DFT results

HfTiMoO7 (Cmcm, no. 63) was studied in r²SCAN, where its net magnetic moment μ equals 0.00 μB per atom.